ordered CdSe0.5Te0.5 [R3m], (11-20) surface plane, 6.7 Å film
functional: PET-OMat-S (machine-learned potential)
surface energy: 0.23 J m-2

ordered RuP0.5As0.5 [Pmc2_1], (010) surface plane, 6.5 Å film
functional: SevenNet-l3i5 (machine-learned potential)
surface energy: 1.58 J m-2

ordered Sc0.4In0.2Al0.4N [C2/m], (110) surface plane, 11.7 Å film
functional: PET-OMAD-S (machine-learned potential)
surface energy: 2.31 J m-2

C54 TiGe2 [Fddd], (001) surface, 10.9 Å film
functional: GGA-PBEsol
surface energy: 1.76 J m-2